{"compound": "Li8Sr2Al2Sb2Se5", "space_group": "No. 166", "method": "HSE06", "theoretical energy gap [eV]": 1.5}
{"compound": "HfZr2Si", "space_group": "P42/n", "system": "(120) surface", "method": "r²SCAN", "work function φ [eV]": 3.7}
{"compound": "CoGe2 (cobalt digermanide)", "space_group": "No. 140", "system": "(110)-oriented surface, slab: large", "method": "r²SCAN", "r²SCAN adsorption energy of COOH [eV]": -0.59, "r²SCAN adsorption energy of HCOO [eV]": -1.21, "r2SCAN adsorption energy difference (COOH minus HCOO) [eV]": 0.62}
{"compound": "Rb2Si10O21", "space_group": "No. 2", "method": "a learned potential, on slabs that it relaxed and DFT didn't", "mean surface energy γ of the equilibrium morphology (slabs relaxed by ML force field, not by DFT) [J/m²]": 0.21, "fractional contribution of the dominant facet family to the Wulff surface area, using MLFF-relaxed rather than DFT-relaxed slabs [%]": 72, "equilibrium crystal shape (ECS) flatness (slabs relaxed by ML potential, not DFT)": 4.37, "elongation of the Wulff polyhedron based on surface slabs relaxed by a machine-learned force field instead of DFT": 5.51, "sphericity Ψ of the Wulff construction from slabs optimized with a machine-learned interatomic potential and not with DFT": 0.41}
{"compound": "V48Ga15BC16", "space_group": "No. 25", "system": "(010)-oriented surface", "method": "r²SCAN", "surface energy [J/m²]": 2.5}
{"compound": "Mn3Co4Ge6", "space_group": "No. 35", "method": "r²SCAN", "maximum local magnetic moment [μ_B]": 4.00, "μ_0M [T]": 0.70, "absolute value of the spin polarization at E_F [%]": 16, "energy advantage of parallel spin alignment over the best alternative arrangement [meV per magnetic atom]": 8}
{"compound": "V2Mo2O11", "space_group": "No. 1", "method": "r2SCAN+rVV10", "enthalpy of formation [eV per atom]": -2.3}
{"compound": "Mg6Zn7InTe7Se7", "space_group": "No. 146", "method": "HSEsol", "net magnetization [Bohr magnetons per atom]": 0.0}